Computed values

bare monoclinic ZrO2(001), surface Zr atom (bonded to 6 O, and to O of the adsorbate; 1.1 Å below the adsorbate-free surface's top heavy atom) beside reacted acetylacetone (enol) (split into C5H7O2 (on Zr) and H (on O)), coverage 0.93 per nm² by PBEsol ΔSCF on r2SCAN+rVV10 geometries (remark: its lab check passed, but had no case like this; the surface is metastable, as it has a lower form; its calibration, in a metal, may not carry over; other products may be lower; less sure for a transition metal in a compound) → Zr 3d5/2 BE (vs. E$_{vac}$ of the adsorbate-free surface, one-point calibration to experiment) 186.85 eV